wurtzite AlN [P6_3mc], Mo replacing Al, q = +3, defect density 1×10²⁰ cm⁻³, without phonon-carrier scattering, orientational average; r2SCAN + T-matrix and Boltzmann transport (remark: this method missed its lab check on dopants that give free carriers; the defect's scattering is probably a little low); phonon thermal conductivity degradation (T = 300 K): 65 %; Δ(1/κ) at 300 K: 5.4 m K/kW
isolated slab with 6 metal-atom layers built from bulk P42/nmc Hf0.5Zr0.5O2 in the (101) orientation, indexed on a 3.6 × 3.6 × 5.2 Å cell, Hf and Zr in alternate planes, bare, doped with 2 N for O and 1 O vacancy per 45 Å² cell, dopants in the second cation layer; r2SCAN+rVV10 (remark: not checked against measurements; the doped film is only metastable; the k-mesh can miss a band edge); ionization potential (IP) at the face nearest the dopants: 5.98 eV; ionization energy at the surface far from the dopants: 7.02 eV; electron affinity of the surface near the dopants: 2.02 eV; far-side electron affinity: 3.07 eV; calculated VBM–CBM gap (counting any surface states): 3.96 eV
low quartz (SiO2), Ge-C pair (Ge(Si)–C(Si)), charge +1, spin 1/2, about C1 symmetry, nucleus: O with 1 Si at 1.66 Å, with the most spin; HSE06; smallest-magnitude principal value of the ¹⁷O hyperfine tensor: 95.1 MHz; ¹⁷O A-tensor eigenvalue of intermediate magnitude: 96.8 MHz; largest-magnitude principal value of the ¹⁷O hyperfine tensor: -308 MHz; core spin-polarisation contribution to A_iso(¹⁷O): 112 MHz
V_O defect in amorphous In-Ga oxide, In/Ga = 1/5, averaged across sites; DD-PBE0 + transition-state theory with r2SCAN prefactors (remark: a learned potential made the glass; not checked against measurements); log10(rate/s⁻¹) at T = 100 °C, vacancy migration by the lowest-barrier single hop, charge +2: 2.9; log10(rate/s⁻¹) at T = 250 °C, vacancy migration by the lowest-barrier single hop, charge +2: 5.8; log10(rate/s⁻¹) at T = 400 °C, vacancy migration by the lowest-barrier single hop, charge +2: 7.4